DFT results

1. SnCuO2(100) slab [#129], t_film = 5.7 Å: revPBE+D3(BJ) computed band gap Eg 0.00 eV